DFT results

Calculations on the (10-10) surface of HfSn2 (P6222) (ending in half a plane of Hf over 2 Sn) with DFT (r2SCAN) yield a surface energy of 1.17 J/m2.

With DFT (r2SCAN), we obtain for the (11-20) surface of GdAlO3 (R-3c) (ending in 2 O over O) a surface energy of 1.57 J/m2.

Calculations on the (101) surface of Sr2PbO4-type manganese orthogermanate (outermost layer O, subsurface O) with r2SCAN+U yield a surface energy of 1.03 J/m2.

With r2SCAN+rVV10, we obtain for the (100) surface of orthorhombic Te2SO7 (Pmn2_1) (outermost layer O, subsurface Te) a surface energy of 0.87 J/m2.

With DFT (r2SCAN), we obtain for the (110) surface of cubic antiperovskite Ca3GeO (outermost layer a half layer of Ca, subsurface CaGeO) (remark: The ionisation energy lies outside the usual range, so it may be wrong) a surface energy of 0.84 J/m2.

Calculations on the (01-1) surface of triclinic GeV2O6 (P-1) (outermost layer a half layer of O, subsurface VO) with DFT (r2SCAN) yield a surface energy of 0.47 J/m2.

With DFT (r2SCAN), we obtain for the (0001) surface of CaZn(CO3)2 (R-3) (ending in half a plane of Zn over CO3) a surface energy of 0.74 J/m2.

Calculations on the (010) surface of monoclinic Al3BN4 (Cm) (outermost layer Al3BN4, subsurface Al3BN4) with DFT (r2SCAN) yield a surface energy of 1.87 J/m2.

Calculations on the (110) surface of Sr2Mn2SnO8 (C2/m) (ending in O over O and Sr) with r2SCAN+U yield a surface energy of 0.93 J/m2.

Calculations on the (001) surface of Gd3Ir (Pnma) (ending in Ir over Gd) with DFT (r2SCAN) yield a surface energy of 1.04 J/m2.

With DFT (r2SCAN), we obtain for the (001) surface of monoclinic Sc4GeAs2Se (P2/m) (outermost layer a half layer of AsSe, subsurface 2 Sc) a surface energy of 1.46 J/m2.

With DFT (r2SCAN), we obtain for the (011) surface of monoclinic Pt2GaSn (P2_1/m) (outermost layer Sn, subsurface Pt) a surface energy of 1.35 J/m2.